First-principles data

| compound | symmetry | theory | remark | lowest zone-centre optic mode frequency (negative when imaginary) [1/cm] |
|---|---|---|---|---|
| Pb2Pt2SSe3 | P4mm | BEEF-vdW | - | 11.82 |
| VInCaF₆ | P312 | PET-OMat-S (machine-learned potential) | - | 60.62 |
| Au₃Co | I4/mmm | DFT-PBEsol | not the ground state | 93.47 |
| Ag3TlHfS4 | P-43m | BLYP | - | 33.88 |
| Cr₂IrPO₈ | Cmmm | MACE-MPA-0 (machine-learned potential) | - | 128.7 |
| AlZr₃O | Cmcm | SevenNet-l3i5 (machine-learned potential) | - | 89.44 |
| Rb2CuRhF6 | Fm-3m | PET-MAD-S 1.6+D3(BJ) (machine-learned potential) | - | 98.60 |
| Pd₄La₂As₃Sb | P-4m2 | PET-OMat-S (machine-learned potential) | - | 26.78 |